Calculated properties

We ran optB88-vdW on orthorhombic FeLa₃O₆ (Cmc2₁, #36) (FM ordering) and found that its net magnetic moment is 0.50 μB per atom. We ran DFT (r2SCAN) on trigonal Nb₂FeCa₃O₉ (P3̄m1, #164) (external pressure of 3 GPa) and found that its net magnetic moment is 0.27 μB per atom.